PBEsol gives a cobalt dopant on a zinc site in chalcopyrite zinc germanium diphosphide in I-42d (substituted fraction x = 1/8) (remark: doubtful) a substitution energy of 0.7 eV. rMS-RPBEl gives Ba2Sr3Pd(100) in Immm (t_film = 11.0 Å) a work function of 2.4 eV. rVV10 predicts that an antimony dopant on a selenium site (site 3 of 4) in ordered TiW0.5Mo0.5Se4 in Imm2 (substituted fraction x = 1/16) has a substitution energy of 1.8 eV. PBEsol predicts that CrTaC2(110) in P4/mmm (t_film = 8.6 Å) has a work function of 4.1 eV. PBEsol gives NpIr2Si2(100) in P4/nmm (t_film = 8.2 Å) (remark: not the ground state) a surface energy of 2.0 J/m2. PBEsol predicts that AuCrTe2(10-10) in R-3m (t_film = 10.3 Å) has a magnetic moment of 0.8 μB/atom. PBEsol gives a neutral iron antisite on the hafnium site (8-fold site) in Hf4FeZn3 in P4/mmm (cell size N_atoms = 32) a spin polarisation near the Fermi level of 9.13 %. rVV10 predicts that a neutral vacant gallium site (site 1 of 3) in ordered In0.625Ga0.375Se0.625S0.375 in P3m1 (cell size N_atoms = 48) (remark: doubtful: the moment doesn't fit the electron count, so bands are partly filled on this k-mesh) has a net spin moment of the cell of 0.625 μB and a largest spin moment on one atom of 0.051 μB.